DFT results

Within DFT-PBEsol, HfZr₂GeO₈ (space group C2/m) is found to have an incompressibility of 214 GPa.